low-density amorphous InGaZnO$_{4}$ (4.75 g/cm³), In atom (with a share of the trapped electrons; neighbours O at 2.14, 2.19, 2.19 and 2.36 Å; nearest metal Ga at 2.74 Å; 3.66 Å from the defect) at interstitial H (charge -1; as a hydroxyl; nearest metals In at 2.7 Å, In at 2.8 Å, In at 2.8 Å, Ga at 2.8 Å and Ga at 2.9 Å) by DFT (r2SCAN) (remark: such values missed their lab check, which had only other elements; a learned potential made the glass; it may ionize in a larger cell; metals trap two of the electrons, and in HSE06 such forms are almost never as stable as charge +1; includes a lasting rearrangement of the glass) => ¹¹⁵In quadrupolar coupling constant C_Q -187 MHz, asymmetry parameter η of the electric field gradient tensor 0.52